Calculated properties

We ran GGA-PBEsol on a (111) superlattice of perovskite CaTiO3 and CaHfO3 (3 and 1 cation planes in turn, stress-free) (remark: not checked against measurements) and found that its formation energy relative to 0.75 perovskite CaTiO3 + 0.25 perovskite CaHfO3 is 47.2 meV per formula unit.